Calculations on LiAg₃Cl₄ (C2/m) (+3% biaxial strain parallel to (001), zero out-of-plane strain) with PBE+D3(BJ) (remark: doubtful: the differences between the cells may be largely numerical noise or rounding) yield an electron effective mass of 0.32 m_e.
With DFT (r2SCAN), we obtain for CdMnSSe (Cm) an electron effective mass of 0.24 m_e.